First-principles data

- the reaction MoCl4* → MoCl3* + Cl* on Mo(321) precovered with 5.4 Si per nm², 1.11 nm² cell: harmonic transition-state theory on rev-vdW-DF2 (remark: this method missed its lab check on clean surfaces' barriers; may be too fast, as any rise to the separated fragments isn't counted) log10 of the reaction probability per incident gas molecule at 300 °C 0.0
- low-density amorphous structure of InGaZnO4 at 4.75 grams per cubic centimetre, O atom (neighbours Ga at 1.80 Å (which has 4 O), Ga at 1.86 Å (4 O), Ga at 2.27 Å (4 O); 2.59 Å from the defect) at an O vacancy (charge 0; the missing O was bonded to 2 In and 1 Ga; nearest metals Ga at 1.4 Å, In at 2.0 Å, In at 2.0 Å, Ga at 3.1 Å and Zn at 3.1 Å): LAK with a full core hole on r2SCAN geometries (remark: such values missed their lab check; a learned potential made the glass) O K-edge XANES onset shift (same atom, with defect minus without) -1.41 eV, shift of the intensity-weighted mean energy of the O K-edge absorption vs. the same atom with the defect absent -0.37 eV
- Al(Me-amd)I2(ads) → AlI2(ads) + Me-amd(ads) on Al-terminated NiAl(100), Me-amd: N,N'-dimethylacetamidinate: r2SCAN+rVV10//rev-vdW-DF2 (remark: this method puts whole depositions too far uphill; a bond is so stretched that an adsorbate may be little more than its pieces; an adsorbate has partly split) energy change of the surface reaction, each species adsorbed on its own 0.29 eV
- O_i near the SiO2/4H-SiC interface, polar (0001) and (000-1) faces, 0.6 Å into the amorphous SiO2 from interface 2, the C face, (000-1), of 4H-SiC against SiO2, bonded to 1 C + 2 Si at charge +2, bonded to 2 Si at charge -2: DFT (r2SCAN) (remark: one site in one model; a metastable level in HSE06; its depth differs with its charge; the same calculation in HSE06 missed its lab check) thermodynamic transition level ε(+2/+1) relative to the 4H-SiC valence band maximum 0.10 eV
- reaction TiCpCl3* → Ti(cyclo[CCHCHCHCH])Cl3* + H* on Al-terminated γ-TiAl(110) precovered with 7.3 CH3 per nm², simulation cell of 1.37 nm² in the surface plane: harmonic transition-state theory on RPBE//rev-vdW-DF2 (remark: the barrier may be too high, as the path starts above the reactants' lowest state; the surface itself rearranges; counts from the reactant's rearranged layer; the top may be too high, as its layer is in a higher form than the reactant's; a lower path, on which other bonds change too, may exist; may be too fast, as any rise to the separated fragments isn't counted) log10 of the reactive sticking coefficient at 300 °C, neglecting site blocking by the layer -38.6
- one hydrogen atom introduced into the amorphous Ru70Ta30 structure, in one cell, at the most stable site, with nearby atoms Ru 1.84, Ru 1.85, Ru 2.02, Ta 2.31, Ta 2.48 Å away, without zero-point energy: PBEsol on rescaled r2SCAN geometries (remark: the same calculation in r2SCAN missed its lab check on diffusion barriers; a learned potential made the glass) lowest site solution energy per atom referenced to gaseous H2 -0.42 eV
- AlN(10-10) with one NH2 on each top Al and one H on each top N, with adsorbed PH3, molecular adsorbate, areal density 1.08 nm⁻²: r2SCAN+rVV10 shortest non-bonded adsorbate P to surface N distance 3.33 Å, largest Δr(P–H) upon adsorption 0.005 Å
- hexagonal La2O3 (space group P-3m1), Mn substitutional on La, charge +1, spin 3/2, about Cs symmetry, nucleus: O with 1 Mn at 1.83 Å and 3 La at 2.54 to 2.61 Å, 1.83 Å from the atom with the most spin: PBEsol on HSE06 geometries (remark: this charge is never the stable one) ¹⁷O hyperfine coupling (Axx + Ayy + Azz)/3 -8.58 MHz, ¹⁷O anisotropic HFCC A_aniso (A∥ = A_iso + 2A_aniso) 3.69 MHz, ¹⁷O NQCC 1.43 MHz, local spin population from Voronoi analysis 0.095 electrons
- 4H-SiC, vanadium substitutional on Si neighboring antisite Si on the C sublattice, 4H polytype, charge -1, spin 1, on the quasi-cubic site of C and the quasi-cubic site of Si, about C3v symmetry, nucleus: Si with 3 Si at 2.17 to 2.18 Å and 1 V at 2.28 Å, part of the defect, 2.28 Å from the atom with the most spin: hybrid DFT (HSE06) (remark: the isotropic part lacks core polarization) A_iso(²⁹Si) 39.0 MHz, A_dip(²⁹Si) (A∥ = A_iso + 2A_dip) -0.33 MHz
- layered hexagonal (held flat) GaN with As on 2.08% of the anion sites, fully relaxed Ga48N47As supercell: DFT (PBEsol) (remark: not checked against measurements) energy above the wurtzite phase 468.9 meV per formula unit
- non-crystalline In-Zn oxide of metal composition In:Zn = 1:3, Zn atom (neighbours O at 1.95, 1.98 and 2.05 Å; H at 1.70 Å; nearest metal In at 3.03 Å; 1.7 Å from the defect) at an O vacancy holding one H (charge -1; as H on metal; the missing O was bonded to 1 In and 3 Zn; nearest metals Zn at 1.5 Å, Zn at 1.9 Å, In at 2.2 Å, Zn at 2.7 Å and Zn at 2.9 Å): HSE06 on r2SCAN geometries (remark: such values missed their lab check; a learned potential made the glass; it may ionize in a larger cell; metals trap two of the electrons, and in HSE06 such forms are almost never as stable as charge +1) ⁶⁷Zn quadrupole coupling C_Q (eQV_zz/h) 27.6 MHz, quadrupolar asymmetry parameter ηQ 0.18
- the reaction SiH2I2* → SiH2I* + I* on Si-terminated NbSi2(10-12) precovered with 16.3 F per nm², 1.53 nm² cell: optB88-vdW//rev-vdW-DF2 (remark: not checked against measurements; the surface itself rearranges; it may split as it lands; the layer rearranges into a higher form than its reference, and a lower one may exist; an adsorbed state may be short-lived; the layer has a lower arrangement that the search missed; may include a further rebuilding of the surface) energy change of the surface reaction, each species adsorbed on its own 0.81 eV